Computed values

bare Mo(110) surface, reaction Hf(NMe2)4 → C8H23HfN4* + H* (by C-H scission; Hf(NMe2)4 = tetrakis(dimethylamido)hafnium), surface cell area 1.12 nm², p = 10 Pa
functional: transition-state theory on optB88-vdW//r²SCAN+rVV10
remark: r2SCAN+rVV10 missed its lab check on sticking probabilities
log10 of the net rate per site in s⁻¹, ignoring competing reactions (150 °C): 4.1
log10 of the net rate per site in s⁻¹, ignoring competing reactions (250 °C): 4.1
log10 of the net rate per site in s⁻¹, ignoring competing reactions (350 °C): 4.0
log10 of the net rate per site in s⁻¹, ignoring competing reactions (450 °C): 4.0

amorphous Si3N4 surface with 4.3 NH2 nm⁻² and 4.3 NH nm⁻², reaction N-H* + HfCl4 → N-HfCl3* + HCl at a full inhibitor layer of acetylacetone (enol) (bound by Hacac + NH2* → C5H7O2* + NH3; 3.4 per nm²), less one molecule per cell,, surface cell area 1.16 nm², p = 10 Pa
functional: transition-state theory on r²SCAN+rVV10
remark: not checked against measurements; from a constrained structure, not a true saddle; its edge-sharing tetrahedra may be unusually reactive; one patch of a glass that a learned potential made; the separated products may be too high; the slab has a lower form; with estimated vibrations
log10 of the net rate per site in s⁻¹, ignoring competing reactions (150 °C): -8.0
log10 of the net rate per site in s⁻¹, ignoring competing reactions (250 °C): -3.5
log10 of the net rate per site in s⁻¹, ignoring competing reactions (350 °C): -2.2

non-crystalline HfO2 with 6.7 surface OH groups per square nanometer, reaction O-H* + HfCp(NMe2)3 → O-Hf(C5H5)(NMe2)2* + HNMe2 (HfCp(NMe2)3 = (cyclopentadienyl)tris(dimethylamido)hafnium) at a full inhibitor layer of butyltrihydroxysilane (bound by Si(nBu)(OH)3 + OH* → SiC4H11O3* + H2O; 4.2 per nm²), surface cell area 1.19 nm², p = 10 Pa
functional: transition-state theory on r²SCAN+rVV10
remark: not checked against measurements; from a constrained structure, not a true saddle; one patch of a glass that a learned potential made; the final products' energy is unknown; the reference layer relaxed to a lower form; with estimated vibrations
log10 of the net rate per site in s⁻¹, ignoring competing reactions (150 °C): -82.1
log10 of the net rate per site in s⁻¹, ignoring competing reactions (250 °C): -67.8
log10 of the net rate per site in s⁻¹, ignoring competing reactions (350 °C): -58.1

non-crystalline Al2O3 with 7.2 surface OH groups per square nanometer, reaction O-H* + Hf(NMe2)4 → O-Hf(NMe2)3* + HNMe2 (Hf(NMe2)4 = tetrakis(dimethylamido)hafnium) at a full inhibitor layer of (dimethylamino)trimethylsilane (bound by SiMe3(NMe2) + H* → SiC3H9* + C2H7N; 2.7 per nm²), less one molecule per cell,, surface cell area 1.11 nm², p = 10 Pa
functional: transition-state theory on HSE06-D3(BJ)//r²SCAN+rVV10
remark: not checked against measurements; one patch of a glass that a learned potential made; the slab has a lower form; with estimated vibrations
log10 of the net rate per site in s⁻¹, ignoring competing reactions (150 °C): 2.4
log10 of the net rate per site in s⁻¹, ignoring competing reactions (250 °C): 0.7
log10 of the net rate per site in s⁻¹, ignoring competing reactions (350 °C): -0.5

bare Cu(111) surface, reaction Hf(NMe2)4 → Hf(NMe2)3* + NMe2* (Hf(NMe2)4 = tetrakis(dimethylamido)hafnium) at a full inhibitor layer of 1-octanethiol (bound by OctSH → C8H17S* + ½ H2; 6.1 per nm²), surface cell area 1.48 nm², p = 10 Pa
functional: transition-state theory on r²SCAN+rVV10
remark: not checked against measurements; a structure isn't fully relaxed; a surface atom is drawn up, over an unknown barrier; from a constrained structure, not a true saddle; its electronic state is in doubt; the final products' energy is unknown; with estimated vibrations
log10 of the net rate per site in s⁻¹, ignoring competing reactions (150 °C): -50.6
log10 of the net rate per site in s⁻¹, ignoring competing reactions (250 °C): -42.0
log10 of the net rate per site in s⁻¹, ignoring competing reactions (350 °C): -36.1

bare Ru(0001), reaction HfCp(NMe2)3 → C11H22HfN3* + H* (by C-H scission; HfCp(NMe2)3 = (cyclopentadienyl)tris(dimethylamido)hafnium) at a full inhibitor layer of (dimethylamino)trimethylsilane (bound by SiMe3(NMe2) → SiC5H14N* + ½ H2; 1.9 per nm²), 1.57 nm² cell, gas at 10 Pa
functional: transition-state theory on r²SCAN+rVV10
remark: not checked against measurements; an unconfirmed saddle; assumes that the H is carried off; the inhibitors move aside, over an unknown barrier; with estimated vibrations
log10 of the net rate per site in s⁻¹, ignoring competing reactions (150 °C): -9.8
log10 of the net rate per site in s⁻¹, ignoring competing reactions (250 °C): -9.3
log10 of the net rate per site in s⁻¹, ignoring competing reactions (350 °C): -8.9

methyl-terminated amorphous SiO2 with residual OH (2.8 Si-CH3 and 1.4 OH per nm²), a model of SiOCH, reaction Mo(CO)6 → Mo(CO)5* + CO, surface cell area 1.45 nm², p = 10 Pa
functional: transition-state theory on HSE06-D3(BJ)//r²SCAN+rVV10
remark: r2SCAN+rVV10 missed its lab check on sticking probabilities; one patch of a glass that a learned potential made; the slab may have a lower form
log10 of the net rate per site in s⁻¹, ignoring competing reactions (150 °C): -7.8
log10 of the net rate per site in s⁻¹, ignoring competing reactions (250 °C): -6.2
log10 of the net rate per site in s⁻¹, ignoring competing reactions (350 °C): -5.1
log10 of the net rate per site in s⁻¹, ignoring competing reactions (450 °C): -4.3

bare TiN(100), reaction Ru(EtCp)2 → C14H17Ru* + H* (by C-H scission, on the surface's metal atoms; Ru(EtCp)2 = bis(ethylcyclopentadienyl)ruthenium) at a full inhibitor layer of acetic acid (bound by AcOH → C2H3O2* + ½ H2; 5.6 per nm²), less one molecule per cell,, 1.78 nm² cell, gas at 10 Pa
functional: transition-state theory on optB88-vdW//r²SCAN+rVV10
remark: not checked against measurements; assumes that the H is carried off; its electronic state is in doubt; no saddle was found; other bonds change too; the products lie above the transition state; with estimated vibrations
log10 of the net rate per site in s⁻¹, ignoring competing reactions (150 °C): -5.9
log10 of the net rate per site in s⁻¹, ignoring competing reactions (250 °C): -3.2
log10 of the net rate per site in s⁻¹, ignoring competing reactions (350 °C): -2.8

2×1 reconstruction of Si(100) with one NH2 and one H coadsorbed on each dimer and NH2 at the same end of every dimer in a row, reaction Si-H* + aniline → Si-NHPh* + H2, surface cell area 1.18 nm², p = 10 Pa
functional: transition-state theory on rev-vdW-DF2//r²SCAN+rVV10
remark: this method missed its lab check on sticking probabilities; with estimated vibrations
log10 of the net rate per site in s⁻¹, ignoring competing reactions (150 °C): -16.0
log10 of the net rate per site in s⁻¹, ignoring competing reactions (250 °C): -13.3
log10 of the net rate per site in s⁻¹, ignoring competing reactions (350 °C): -11.4
log10 of the net rate per site in s⁻¹, ignoring competing reactions (450 °C): -10.0

hydroxylated rutile SnO2(110), with 4.7 terminal OH and 4.7 bridging OH per nm², reaction SiMe3(NMe2) → SiC5H15N(H)* (in which the surface's O-H bond parts, with what it took from the surface in brackets; SiMe3(NMe2) = (dimethylamino)trimethylsilane), surface cell area 1.29 nm², p = 10 Pa
functional: transition-state theory on HSE06-D3(BJ)//r²SCAN+rVV10
remark: r2SCAN+rVV10 missed its lab check on sticking probabilities; a lower, reacted state exists; no saddle was found; sensitive to the slab's thickness; the product can fall back, so it assumes a further step that takes 1 s; with estimated vibrations
log10 of the net rate per site in s⁻¹, ignoring competing reactions (150 °C): -4.7
log10 of the net rate per site in s⁻¹, ignoring competing reactions (250 °C): -6.7
log10 of the net rate per site in s⁻¹, ignoring competing reactions (350 °C): -8.1
log10 of the net rate per site in s⁻¹, ignoring competing reactions (450 °C): -9.1

bare W(110) surface, reaction HfCp(NMe2)3 → C11H22HfN3* + H* (by C-H scission; HfCp(NMe2)3 = (cyclopentadienyl)tris(dimethylamido)hafnium) at a full inhibitor layer of (dimethylamino)trimethylsilane (bound by SiMe3(NMe2) → SiC5H14N* + ½ H2; 2.0 per nm²), less one molecule per cell,, surface cell area 1.48 nm², p = 10 Pa
functional: transition-state theory on optB88-vdW//r²SCAN+rVV10
remark: not checked against measurements; an unconfirmed saddle; with estimated vibrations
log10 of the net rate per site in s⁻¹, ignoring competing reactions (150 °C): 2.1
log10 of the net rate per site in s⁻¹, ignoring competing reactions (250 °C): 3.2
log10 of the net rate per site in s⁻¹, ignoring competing reactions (350 °C): 1.6

Cu2O(100) with 5.6 bridging OH/nm² (model of native copper oxide), reaction Ru(tmm)(CO)3 → Ru(tmm)(CO)2* + CO (Ru(tmm)(CO)3 = tricarbonyl(trimethylenemethane)ruthenium) at a full inhibitor layer of ethanol (bound by EtOH + OH* → C2H5O* + H2O; 5.6 per nm²), less one molecule per cell,, surface cell area 1.43 nm², p = 10 Pa
functional: transition-state theory on optB88-vdW//r²SCAN+rVV10
remark: not checked against measurements; with estimated vibrations
log10 of the net rate per site in s⁻¹, ignoring competing reactions (150 °C): -23.4
log10 of the net rate per site in s⁻¹, ignoring competing reactions (250 °C): -19.2
log10 of the net rate per site in s⁻¹, ignoring competing reactions (350 °C): -16.3

amorphous WO3 with 4.1 × 10¹⁴ OH/cm² (model of W native oxide), reaction O-H* + Hf(NMe2)4 → O-Hf(NMe2)3* + HNMe2 (Hf(NMe2)4 = tetrakis(dimethylamido)hafnium) at a full inhibitor layer of acetic acid (bound by AcOH + OH* → C2H3O2* + H2O; 3.4 per nm²), surface cell area 1.46 nm², p = 10 Pa
functional: transition-state theory on rev-vdW-DF2//r²SCAN+rVV10
remark: not checked against measurements; from a constrained structure, not a true saddle; may be too low, as electrons probably enter the slab's coarsely sampled conduction band; one patch of a glass that a learned potential made; the true top may be higher; with estimated vibrations
log10 of the net rate per site in s⁻¹, ignoring competing reactions (150 °C): 0.0
log10 of the net rate per site in s⁻¹, ignoring competing reactions (250 °C): -1.0
log10 of the net rate per site in s⁻¹, ignoring competing reactions (350 °C): -1.7

OH-covered wurtzite CoO(0001) (5.7 bridging OH/nm²) as a model for the native oxide on Co, reaction MoCl5 → MoCl4* + Cl* at a full inhibitor layer of acetylacetone (enol) (bound by Hacac + OH* → C5H7O2* + H2O; 2.8 per nm²), less one molecule per cell,, surface cell area 1.40 nm², p = 10 Pa
functional: transition-state theory on rev-vdW-DF2//r²SCAN+rVV10
remark: not checked against measurements; a product has no bond to the surface, and might desorb; a surface atom is drawn up, over an unknown barrier; its electronic state is in doubt; the product can fall back, so it assumes a further step that takes 1 s; this method nearly closes the oxide's gap; with estimated vibrations
log10 of the net rate per site in s⁻¹, ignoring competing reactions (250 °C): -7.3
log10 of the net rate per site in s⁻¹, ignoring competing reactions (400 °C): -5.6
log10 of the net rate per site in s⁻¹, ignoring competing reactions (550 °C): -4.4

amorphous TiO2 with 4.1 OH per nm², reaction O-[C4H12NSi]* + HfCl4 → O-HfCl3* + [C4H12NSi]Cl* at a full inhibitor layer of bis(dimethylamino)dimethylsilane (bound by SiMe2(NMe2)2 + H* → SiC4H12N* + C2H7N; 2.0 per nm²), 1.46 nm² cell, gas at 10 Pa
functional: transition-state theory on r²SCAN+rVV10
remark: not checked against measurements; one patch of a glass that a learned potential made; the product can fall back, so it assumes a further step that takes 1 s; with estimated vibrations
log10 of the net rate per site in s⁻¹, ignoring competing reactions (150 °C): -5.6
log10 of the net rate per site in s⁻¹, ignoring competing reactions (250 °C): -5.9
log10 of the net rate per site in s⁻¹, ignoring competing reactions (350 °C): -7.2

bare Pt(111) surface, reaction butanal → C4H7O* + H* (by C-H scission), surface cell area 1.07 nm², p = 10 Pa
functional: transition-state theory on optB88-vdW//r²SCAN+rVV10
remark: r2SCAN+rVV10 missed its lab check on sticking probabilities; assumes that the H is carried off; its electronic state is in doubt
log10 of the net rate per site in s⁻¹, ignoring competing reactions (150 °C): 4.4
log10 of the net rate per site in s⁻¹, ignoring competing reactions (250 °C): 3.6
log10 of the net rate per site in s⁻¹, ignoring competing reactions (350 °C): 2.8
log10 of the net rate per site in s⁻¹, ignoring competing reactions (450 °C): 2.3

bare Co(0001) surface, reaction butanal → C4H7O* + H* (by C-H scission), surface cell area 0.84 nm², p = 10 Pa
functional: transition-state theory on rev-vdW-DF2//r²SCAN+rVV10
remark: this method missed its lab check on sticking probabilities; assumes that the H is carried off
log10 of the net rate per site in s⁻¹, ignoring competing reactions (150 °C): 4.5
log10 of the net rate per site in s⁻¹, ignoring competing reactions (250 °C): 4.4
log10 of the net rate per site in s⁻¹, ignoring competing reactions (350 °C): 4.4
log10 of the net rate per site in s⁻¹, ignoring competing reactions (450 °C): 4.3

amorphous RuO2 film on Ru(0001) bearing 3.8 OH/nm² (model of the native oxide on Ru), reaction [C4H9S]* + Ru(tmm)(CO)3 → [C4H9S]Ru(tmm)(CO)2* + CO (Ru(tmm)(CO)3 = tricarbonyl(trimethylenemethane)ruthenium) at a full inhibitor layer of butanethiol (bound by BuSH + OH* → C4H9S* + H2O; 3.8 per nm²), less one molecule per cell,, surface cell area 1.57 nm², p = 10 Pa
functional: transition-state theory on optB88-vdW//r²SCAN+rVV10
remark: not checked against measurements; an unconfirmed saddle; its electronic state is in doubt; one patch of a glass that a learned potential made; the reference layer relaxed to a lower form; with estimated vibrations
log10 of the net rate per site in s⁻¹, ignoring competing reactions (150 °C): -15.7
log10 of the net rate per site in s⁻¹, ignoring competing reactions (250 °C): -12.9
log10 of the net rate per site in s⁻¹, ignoring competing reactions (350 °C): -11.0